CuAu-ordered InGaSb2 in P-4m2, neutral Ga vacancy, 32-atom cell, from the pure elements by DFT-PBE -> formation energy E_f 2.17 eV
rhombohedral TaW2N3 in R32, titanium substituting for tantalum, under +2% of biaxial strain in the (0001) plane, 1 in 4 by DFT-PBEsol -> electronic density of states near the Fermi level (within about 0.4 eV) 0.442 states/eV per atom
In3GaPAs3 in Pmm2 by optB88-vdW -> cell volume per atom 27.7 Å³ per atom
orthorhombic In3AsSbP in Cmc21 by DFT (r2SCAN) (remark: doubtful: it includes the strain energy of another functional's geometry) -> enthalpy of formation -0.06 eV per atom
TaMoSe2S2, sheet by MACE-MPA-0 (machine-learned potential) -> mixing energy relative to isostructural TaMoSe4 and TaMoS4 sheets -2.600 meV atom⁻¹
C in I41/amd, neutral C vacancy, under -1% of biaxial strain in the (001) plane, 32-atom cell by DFT (LDA) -> calculated largest gap near EF 1.942 eV, calculated energy gap between occupied and unoccupied states 0.000 eV [observed: undoped C (phase not stated): band gap 5.5 eV (293 K, insulating carbon)]
MnP-type platinum monosilicide(010) surface, 9.0 Å film by PET-OMAD-S (machine-learned potential) -> γ_surf 1.69 J/m2
monoclinic TiTaGe2Si2(100) surface in C2, 6.4 Å film by rev-vdW-DF2 (remark: doubtful: it includes the strain energy of another functional's geometry) -> γ_surf 1.87 J/m2
VSe2 in P-3m1, sheet, 4 layers by DFT-PBEsol -> electronic density of states near the Fermi level (within about 0.2 eV) 0.713 states/eV per atom, spin polarisation of the electronic states near the Fermi level -1.17 %, max. atomic spin moment ms 0.369 μB
hexagonal tin(IV) selenide(11-20) surface in P6222, 10.0 Å film by MACE-MPA-0 (machine-learned potential) -> γ_surf 0.23 J/m2
zirconium(IV) molybdate, 2D sheet by DFT-PBE -> a 5.936 Å, height difference Δz between the highest and lowest atoms 6.973 Å
Cd2TiSnO6 in R3 by DFT-PBEsol -> electron effective mass 0.32 m₀
Ta2NbGe4Si2, (001) slab, about 13 Å thick (on the ordered crystal's own axes), with C for the outermost Ge by DFT-PBEsol -> electronic density of states near the Fermi level (within about 0.2 eV) 0.420 states/eV per atom
rhombohedral KScO2(11-20) surface in R-3m, 4.8 Å film by MACE-MPA-0 (machine-learned potential) -> γ_surf 1.06 J/m2
cubic Al3BP4 in P-43m by hybrid DFT (HSE06) -> calculated E_gap 1.84 eV
Ni2PAs in P-6m2, (11-20) surface, 5.2 Å film by DFT (LDA) -> electronic density of states near the Fermi level (within about 0.2 eV) 0.675 states/eV per atom